Calculated properties

compound, symmetry, method, remark, formation energy per atom [eV per atom]
ordered Ba1.5Sr0.5CaTcO6, No. 81, DFT-PBEsol, -, -2.51
ordered Tl2CSe0.5S2.5, No. 5, mBEEF, doubtful: it includes the strain energy of another functional's geometry, -0.11
La7 Sr1, No. 71, vdW-DF2, doubtful: it includes the strain energy of another functional's geometry, 0.05
Co2 La4 Zn3, No. 10, DFT-PBEsol, -, -0.22
In1 Sn1 Zr1, No. 63, DFT (LDA), doubtful: it includes the strain energy of another functional's geometry, -0.44
In4 La1 Pd2 Y1, No. 38, WC, doubtful: it includes the strain energy of another functional's geometry, -0.68
ordered Ag2HgSnSe0.5S3.5, No. 1, SevenNet-0 (machine-learned potential), -, -0.24
Ta3Al2C, P4132, MS-B86bl, -, -0.45